At the PBEsol ΔSCF on HSE06 geometries level, an O atom (bonded to 2 Si at 1.60 to 1.61 Å with an angle of 141°; 6.3 Å into the amorphous SiO2 from the interface) in a stack of amorphous Al2O3/amorphous SiO2 heterostructure (remark: atoms' shifts narrowly missed their lab check; one small model of the interface; includes this model's interface dipole) shows a core-level O 1s binding-energy shift (relative to the mean line inside the amorphous Al2O3) of 0.78 eV, an initial-state part of the O 1s shift (relative to the mean line inside the amorphous Al2O3) of 0.09 eV and a final-state (screening) part of the O 1s shift (relative to the mean line inside the amorphous Al2O3) of 0.69 eV.

According to r2SCAN, wurtzite Al0.75Sc0.25N with germanium substituted on 12.5% of cation sites and a compensating cation-vacancy concentration of 4.17% of cation sites (zero pressure, single Al28Sc12Ge6N48 SQS realization, uniform (no nucleation or domain walls) switching through the layered hexagonal structure) (remark: the same calculation in r2SCAN+rVV10 missed its lab check; real films switch at far lower fields) has an intrinsic coercive field from the path's steepest slope (forward) of 21.0 MV/cm and an intrinsic coercive field from the path's steepest slope (backward) of 21.9 MV/cm.

At the harmonic transition-state theory on r²SCAN+rVV10//rev-vdW-DF2 level, SiHF2(ads) → SiHF(ads) + F(ads) on Si-terminated IrSi(011) (axes b < a < c) (remark: the same calculation in rev-vdW-DF2 missed its lab check on barriers; the saddle has no imaginary mode on a rigid slab; the barrier may be far too high, as the path may not begin at the reactant's lowest pose) shows a log10 of the forward rate constant in s⁻¹ (200 °C) of 8.2, a log10 of the forward rate constant in s⁻¹ (300 °C) of 9.0, a log10 of the forward rate constant in s⁻¹ (400 °C) of 9.5 and a log10 of the backward rate constant in s⁻¹ (300 °C, per site at unit coverages) of 6.7.

According to PBE0-D3(BJ)//ωB97X-D3(BJ), the Ti(NH2) + F⁺ + 2e⁻ channel in the electron ionization of gas-phase TiF(NH2) (remark: not checked against measurements) has a thermochemical threshold energy at 0 K of 23.76 eV.

At the r2SCAN level, In on As's site near the interface of Al2O3 on In-terminated InAs(001) (5.1 Å into the InAs from interface 1, the upper cation-terminated (001) face of InAs against Al2O3, at a site bonded to 4 In, Fermi level at the VBM of InAs, against tetragonal In and grey As) (remark: one site in one model; not checked against measurements) shows a formation energy (charge -1) of 2.56 eV and a formation energy (charge -2) of 3.27 eV.

According to r2SCAN, the 21 O atoms (those within 4 Å of the defect) at an O vacancy holding one H (charge -1; as H on metal; the missing O was bonded to 3 Ga; nearest metals Ga at 1.4 Å, In at 2.1 Å, Zn at 2.4 Å, Ga at 3.3 Å and Ga at 3.4 Å) in a-InGaZnO (In:Ga:Zn = 1:3:2) (remark: not checked against measurements; a learned potential made the glass; metals trap two of the electrons, and in HSE06 such forms are almost never as stable as charge +1; without the cell's charged background, about 0.2 eV higher per unit of positive charge) has a mean initial-state O 1s binding-energy shift (relative to the same atoms without the defect) of -0.22 eV.

According to rev-vdW-DF2, the reaction 2 Ir(Me-amd)(CO)2(g) + 11 AlH3(N(CH3)3)(g) → Ir2Al9(s) + 2 AlH2(Me-amd)(g) + 11 N(CH3)3(g) + 4 CO(g) + 29/2 H2(g) (Me-amd: N,N'-dimethylacetamidinate) (remark: this method missed its lab check, putting depositions too far uphill) has an electronic reaction energy of -4.47 eV, a reaction free energy with each gas at 1 bar (200 °C) of -16.17 eV, a reaction free energy with each gas at 1 bar (300 °C) of -18.41 eV and a reaction free energy with each gas at 1 bar (400 °C) of -20.67 eV.

At the r2SCAN level, Ti at the Σ3 (110) twist grain boundary in bcc Mo (one solute atom per 0.84 nm²) (remark: not checked against measurements) shows a free-surface segregation energy from a substitutional site in bulk Mo (negative if bound) (solute at its most stable site on either fracture surface) of -0.07 eV.

At the rev-vdW-DF2 level, SiH3OC(CH3)(CHC(CH3)(O))* → acac* + SiH3* on Co(0001) (acac: acetylacetonate) (remark: not checked against measurements; a lower, chelated state may have been missed) shows a reaction energy (each species adsorbed separately) of -1.91 eV.

According to r²SCAN ΔSCF on r²SCAN+rVV10 geometries, a Si atom (in C3H9Si; bonded to 3 C, and to 3 W of the surface) of reacted SiMe3Cl (split into C3H9Si (on W) and Cl (on W)) on bare W(110) (coverage 0.88 per nm²) (remark: its lab check passed, but had no case like this; other products may be lower) has a core-level Si 2p3/2 binding energy (from the Fermi level, calibrated to one measured line) of 99.86 eV.

At the ωB97M(2)//PBE0-D3(BJ) level, the gas-phase reaction Rh(acac)3 + NH3 → Rh(NH2)(acac)2 + Hacac (acac: acetylacetonato) (remark: not checked against measurements) shows a reaction enthalpy at 298 K of 157.0 kJ/mol.

According to r²SCAN+rVV10, the reaction Zn(Me2amd)* + F* + H(Me2amd)(g) → Zn(Me2amd)2* + HF(g) (Me2amd = N,N'-dimethylacetamidinate) at a top Zn atom (originally bonded to 5 F) on ZnF2(110) (surface unit cell of 1.65 nm²) (remark: not checked against measurements; a state may be metastable) has a reaction energy of the ligand's uptake of 0.15 eV.

At the PBEsol on rescaled r²SCAN geometries level, a free-standing 1.23 nm diameter [10-10] nanowire of TaN (P-6m2) (56 atoms per repeat, as Ta28N28) shows a density of states at the Fermi level of 0.412 states/(eV atom).

At the HSE06 on r²SCAN+rVV10 geometries level, polar orthorhombic (Pca2_1) HfO2, La on 6.25% of cation sites, Al on 6.25% of cation sites, compensating O vacancies on 3.12% of O sites (zero stress, single Hf28La2Al2O62 SQS, lowest-energy unconstrained switching path found, 32 f.u. reversed) (remark: not checked against measurements; the polar phase is strongly distorted; the path passes a structure below both polar states) shows a switching barrier of 12.0 meV per formula unit.

According to PBEsol + Landauer transport, Ag_Mo at the (112)[1-10] STGB in C11b MoSi2 (4.89 at/nm² of solute) (remark: the same calculation in r2SCAN missed its lab check on pure metals' clean boundaries; the solute changed the boundary's structure; may not be converged; sensitive to the cell, as the crystal has few channels) has a specific resistance added to the clean boundary's of 31.9 fΩ m², a specific resistance of 45.6 fΩ m², a mean electron reflection probability of 86.8 % and a Landauer conductance per area of 0.01904 ×10¹⁵ S/m².

At the r²SCAN+rVV10//rev-vdW-DF2 level, Ti(CH2) adsorbed on Al-terminated γ-TiAl(110) (remark: the same calculation in rev-vdW-DF2 missed its lab check; the slab's lower magnetic state isn't used) shows a formation energy (against Ti(s), CH4(g) and H2(g)) of 0.77 eV.

At the ωB97M-V level, the gas-phase reaction AlMe2Cl + H2O → AlMe2(OH) + HCl shows a magnitude of the transition state's imaginary frequency of 162 cm-1, a O-H distance in the transition state (breaking bond) of 1.609 Å, a Al-Cl distance in the transition state (breaking bond) of 2.668 Å, a Cl-H distance in the transition state (forming bond) of 1.358 Å and a Al-O distance in the transition state (forming bond) of 1.776 Å.

According to PBE0-D3(BJ)//ωB97X-D3(BJ), the gas-phase dissociative ionization e⁻ + GaMe2(SiH3) → GaMe2⁺ + SiH3 + 2 e⁻ (remark: not checked against measurements) has a thermochemical threshold energy at 0 K of 8.79 eV.

At the LDA level, polar orthorhombic (Pca21) Hf0.5Zr0.5O2 with uncompensated vacancies on 1.56% of the O sites ((001) film at +2% biaxial strain, one quasi-random Hf16Zr16O63 cell, single domain, axis 1 the long one and 3 along the polarization as counted from fluorite) (remark: not checked against measurements) shows a piezoelectric constant e33 of -2.36 C/m², a piezoelectric constant e31 of -2.06 C/m², a piezoelectric constant e32 of -1.72 C/m², a piezoelectric constant e15 of -0.40 C/m² and a piezoelectric constant e24 of 0.58 C/m².

According to r²SCAN-D4//ωB97X-D3(BJ), gaseous Mo(NH2O)(OH)I2 (remark: the singlet is spin-contaminated, so the true gap may be twice this) has an energy of the singlet relative to the triplet of 40.9 kJ/mol.

At the r²SCAN + T-matrix and Boltzmann transport level, Sn on Al's site in wurtzite AlN (P63mc) (charge +1, no free-carrier scattering, averaged over directions) (remark: this method missed its lab check on dopants that give free carriers; the defect's scattering is probably a little low) shows a threshold defect concentration (lowering the lattice thermal conductivity at 300 K by 10%) of 2.6e+18 cm⁻³ and a threshold defect concentration (lowering the lattice thermal conductivity at 300 K by 50%) of 5.5e+19 cm⁻³.

According to r2SCAN, an In atom (bonded to 6 O; 3.94 Å from the defect) at interstitial H (charge -1; as a hydroxyl; nearest metals Ga at 2.4 Å, Zn at 2.7 Å, Ga at 2.8 Å, Zn at 2.8 Å and Zn at 3.0 Å) in a-InGaZnO (In:Ga:Zn = 3:1:1) (remark: such values missed their lab check, which had only other elements; a learned potential made the glass; it may ionize in a larger cell; metals trap two of the electrons, and in HSE06 such forms are almost never as stable as charge +1; includes a lasting rearrangement of the glass) has a quadrupole coupling C_Q of ¹¹⁵In of 123 MHz and a field-gradient asymmetry η of 0.31.

According to r²SCAN+rVV10 on rescaled PBEsol geometries, the step along [011] on the Al-terminated (100) surface of cubic AlRu (Pm-3m, No. 221) (most stable PBEsol step-edge termination at mid-range chemical potentials (least coordinated atom: Al, CN 6), stoichiometric, without reconstruction, 1 layer high, derived from the (6 -1 1) vicinal face with 12.6 Å terraces) (remark: this method missed its lab check) has a step formation energy per period of 1448 meV and a step formation energy per length of 343.4 meV/Å.

At the r²SCAN-D4//ωB97X-D3(BJ) level, the reaction BH2(CO)(g) → BH2(g) + CO(g) (remark: not checked against measurements) shows a bond dissociation energy at 0 K of 2.61 eV.